- Ni-Pd-Ag compound NiPd3Ag in C2/c, No. 15: r2SCAN average nearest-neighbor distance around Pd (CN = 12) 2.747 Å, average nearest-neighbor distance around Ni (CN = 12) 2.749 Å
- Pd-Rh-Co compound Pd3RhCo6 in Amm2, No. 38: PBEsol average nearest-neighbor distance around Pd (CN = 12) 2.665 Å
- V8Ni3Pd in C2/m: r2SCAN average nearest-neighbor distance around Pd (CN = 12) 2.622 Å, average nearest-neighbor distance around Ni (CN = 12) 2.606 Å
- Pd-Rh-Co compound PdRhCo3 in Cmmm, No. 65: PBEsol average nearest-neighbor distance around Pd (CN = 12) 2.647 Å